First-principles data

Compound; Case; Theory; Remark; Result
beta-silicon nitride; lithium substitutional on silicon; r2SCAN with HSE06 band edges; "an unsure finite-size correction; such peaks were too low in GaN"; emission peak if radiative (electron capture at charge -2) 2.46 eV
Mo(NH2)I2* + H* → Mo(NH2)I* + HI* on the Mo/N-terminated β-Mo2N(001) surface; -; r2SCAN+rVV10//rev-vdW-DF2; "this method puts whole depositions too far uphill; the program warned about an electronic state"; reaction energy (each species adsorbed separately) 2.11 eV